Simulation summary

Formula	Symmetry	Case	Functional	Remark	Electron affinity [eV]
Sr6CoC2N7	No. 18	(110) face, top layer 2 Sr, then N, from the bulk band edges	r2SCAN	The ionisation energy lies outside the usual range, so it may be wrong	1.90